Calculations on tetragonal SrAuGa6 (space group #123) with DFT-PBEsol (remark: without LO-TO splitting) yield an ω_max(Γ) of 227 cm-1.

Calculations on trigonal Al3Cu3SeS5 (space group #157) (lattice fixed to that of Sc3Cu3SeS5) with DFT-r2SCAN yield a computed bandgap energy of 1.2 eV.

Calculations on tetragonal Sc5Pt4Sn (space group #123) (+0.8% [100] uniaxial strain) with DFT-r2SCAN yield a density of states within about 0.2 eV of the Fermi energy of 0.560 states/eV per atom.

With rev-vdW-DF2, we obtain for rhombohedral Ta2GaSe2 (space group #166) (biaxially strained by -1.5% in the (0001) plane) a density of states within about 0.2 eV of the Fermi energy of 0.461 states/eV per atom, an E_strain of 5.128 meV per atom and a half-trace of the in-plane stress tensor (compression negative) of -2.749 GPa.

Calculations on rhombohedral MnGeTe3 (space group #148) (magnetic moments reversed on every other (10-10) plane) with DFT-HSE06 yield a net magnetic moment μ of 0.0 μB per atom.

With MACE-MPA-0 (machine-learned potential), we obtain for tetragonal Ru2CoAl3 (space group #123) (remark: without LO-TO splitting) an ω_max(Γ) of 328 cm-1.

With r2SCAN-L, we obtain for orthorhombic Pd4In (space group #74) (lattice fixed to that of Au4In) a density of states within about 0.2 eV of the Fermi energy of 0.921 states/eV per atom.

Calculations on tetragonal MnFe3Al4 (space group #123) with MACE-MPA-0 (machine-learned potential) yield a Voigt–Reuss–Hill shear modulus of 84.68 GPa, a Young's modulus E in the Hill approximation of 210.2 GPa, a C11 of 197.8 GPa, a C12 of 104.3 GPa, a C13 of 109.5 GPa and a C33 of 177.4 GPa.

Calculations on trigonal Sr3Al3Si2SbO14 (space group #150) with DFT-r2SCAN yield a Voigt–Reuss–Hill shear modulus of 56.92 GPa, a Young's modulus E in the Hill approximation of 146.6 GPa, a C11 of 173.2 GPa, a C12 of 74.56 GPa and a C13 of 82.43 GPa.

With WC, we obtain for WRu4Al3 (space group I4/mmm) a density of states within about 0.2 eV of the Fermi energy of 0.342 states/eV per atom.

With BEEF-vdW, we obtain for rhombohedral Ti2Co3Ga (space group #166) a density of states within about 0.2 eV of the Fermi energy of 1.022 states/eV per atom.

With DFT-r2SCAN, we obtain for hexagonal BaAu2Ge (space group #194) (lattice fixed to that of BaNi2Ge) an average nearest-neighbour interatomic distance of 2.663 Å and an average distance from the Au site to its 6 nearest neighbors of 2.707 Å.

With DFT (LDA), we obtain for triclinic C5H4N2O3S2 (space group #2) (-3.6% biaxial (001) strain at constant perpendicular cell length) a computed minimum direct band gap of 2.193 eV.

Calculations on Co6CuNi5 (space group Immm) with DFT-r2SCAN yield a net magnetic moment μ of 1.2 μB per atom.

Calculations on monoclinic CaPdSn (space group #14) with MACE-MPA-0 (machine-learned potential) yield a Voigt–Reuss–Hill shear modulus of 18.43 GPa, a Young's modulus E in the Hill approximation of 49.12 GPa, a Poisson's ratio (Voigt–Reuss–Hill average) of 0.333, a speed of sound (longitudinal, polycrystalline) of 3.482 km/s, a polycrystalline transverse sound velocity of 1.743 km/s and a Debye temperature from elastic constants of 201.2 K.

Calculations on trigonal Ca2Zn2S3Se (space group #156) with DFT-PBEsol yield a density of 3.161 g/cm^3, an average nearest-neighbour interatomic distance of 2.426 Å, a unit-cell parameter a of 4.125 Å, a lattice parameter c of 13.76 Å and an average distance from the Ca site to its 4 nearest neighbors of 2.656 Å.

Calculations on cubic Cs2ScAgH6 (space group #225) with DFT-PBEsol yield a formation energy from the elements of -0.1 eV/atom.

Calculations on tetragonal Fe3Co3Ni (space group #107) (biaxially strained by +1.2% in the (110) plane) with DFT-HSE06 yield a density of states within about 0.2 eV of the Fermi energy of 0.445 states/eV per atom, a near-EF spin polarization of -57.70 % and a largest single-site spin moment (m_max) of 3.140 μB.

Calculations on monoclinic Au3Ni4 (space group #12) with DFT-PBEsol yield a formation energy from the elements of 0.1 eV/atom.

Calculations on orthorhombic Ni3GeSi2 (space group #25) ([001]–[100] shear strain: +2.25%) with DFT-PBEsol yield a density of states within about 0.4 eV of the Fermi energy of 0.299 states/eV per atom, an E_strain of 2.127 meV per atom and a shear stress of 2.535 GPa.

With SG4, we obtain for ZrPdSi (space group P-62m) a lowest Γ-point phonon frequency excluding acoustic modes (imaginary reported as negative) of 100.3 cm-1.

With SCAN+rVV10, we obtain for tetragonal YPd5Al4 (space group #123) (+0.75% [100] uniaxial strain) (remark: doubtful) a density of states within about 0.2 eV of the Fermi energy of 0.365 states/eV per atom.

With PBE0-1/3, we obtain for CaScAgTe3 (space group Cmcm) (on the lattice of SrScAgTe3) a computed bandgap energy of 2.2 eV.

Calculations on GeSi4C5 (space group Cm) (on the lattice of SnSi4C5) with HSE06@PBE yield a computed bandgap energy of 2.3 eV.